Computed values

Li4SiCPN3 (space group Amm2) by PET-OMat-S (machine-learned potential) -> formation energy -0.40 eV/atom
chromium tribromide (CrBr3) (space group R-3), ultrathin sheet, 1 layer thick by DFT (LDA) -> ionization energy 6.30 eV
fcc cobalt by DFT-PBEsol -> lattice constant a 3.470 Å; vs observed: a = 3.55 Å (fcc (β), 293 K)
TiNaKO3 (space group C2/c), neutral K vacancy, 36-atom cell, μ_i = μ_i(pure element) by DFT (LDA) (remark: doubtful: it includes the strain energy of another functional's geometry) -> formation energy 4.46 eV
BiCuOTe (space group P4/nmm), (100) surface plane, 8.0 Å slab by DFT-r2SCAN -> ionization energy 3.86 eV
FeKSe2 (space group C2/c), (001) surface plane, 7.8 Å slab by DFT-PBE (remark: not the ground state) -> spin polarisation near the Fermi level -18.45 %, largest spin moment on one atom 2.172 μB
Si2CGe (space group R3m), As-on-C substitution (site 2 of 2), 1 in every 8 substituted by PET-MAD-S 1.6 (machine-learned potential) -> substitution energy -0.07 eV
AlBN2, Si-on-B substitution in a sheet, 1 in every 8 substituted by DFT (LDA) -> lattice constant a 2.792 Å, lattice constant b 4.971 Å, height between the outermost atoms 0.000 Å, mean distance from the doped site to its 3 nearest neighbours 1.737 Å, change in area per atom 2.144 %
Al2CuNiPt (space group P3m1), (11-20) surface plane, 6.1 Å slab by DFT-PBEsol -> calculated band gap 0.00 eV
NiIrGeSi (space group Pmm2), (110) surface plane, 9.1 Å slab by DFT (LDA) -> density of states within about 0.2 eV of the Fermi level 0.384 states/eV per atom
W2Ni3Si (space group P63/mmc) by DFT-PBE -> density of states within about 0.4 eV of the Fermi level 0.938 states/eV per atom
AuScSi (space group P-6m2), (11-20) surface plane, 6.3 Å slab by DFT-PBEsol -> surface energy 1.65 J/m2
CSi3 (space group P-4m2), neutral C vacancy, 32-atom cell, C-rich by DFT-PBE -> formation energy 1.12 eV
ZnCdMgTe3 (space group P6_3mc), (10-10) surface plane, 3.9 Å slab by DFT-PBEsol -> electron affinity 3.38 eV
In3PAsSb (space group Cm), neutral In vacancy (next to 2 As, 1 P and 1 Sb), 36-atom cell, μ_i = μ_i(pure element) by DFT-r2SCAN (remark: doubtful: it includes the strain energy of another functional's geometry) -> formation energy 3.39 eV
Sn2GeSeTe2 (space group P3m1) by HSEsol -> calculated smallest direct gap 0.605 eV
wurtzite InN (space group P63mc), (11-20) surface, 7.2 Å film by DFT-PBEsol -> calculated smallest direct gap 0.606 eV; vs observed: bulk InN (wurtzite, P63mc): band gap = 0.7 eV (298 K, approximate)
VAl (space group P-6m2), (11-20) surface plane, 8.2 Å slab by DFT-PBEsol -> work function 4.01 eV
2H-molybdenum ditelluride, Sb-on-Te substitution, 1 in every 16 substituted by rev-vdW-DF2 -> lattice constant a 3.529 Å, lattice constant c 13.91 Å, mean distance from the doped site to its 3 nearest neighbours 2.776 Å, change in volume per atom -1.240 %
Zr5AsSb3 (space group P6_3/mcm) by DFT-PBE (remark: doubtful: it includes the strain energy of another functional's geometry) -> formation energy -0.81 eV/atom
TlGaTe2 (space group I4/mcm) by DFT-PBEsol -> formation energy -0.33 eV/atom
HfBaO2 (space group R3m), (11-20) surface plane, 7.3 Å slab by DFT-PBE -> work function 2.26 eV
α-cristobalite silica (space group P4_12_12), neutral Si vacancy, simulation box of 24 atoms by B3LYP -> calculated widest gap near the Fermi level 3.853 eV, calculated gap between filled and empty levels 2.134 eV, net spin moment of the cell 4 μB, largest spin moment on one atom 0.828 μB; vs observed: undoped SiO2 (quartz, P3121): band gap = 9.0 eV (approximate)
HfZrSiO6 (space group P1) by WC (remark: doubtful) -> hole mass (harmonic mean over directions) 3.317 m_e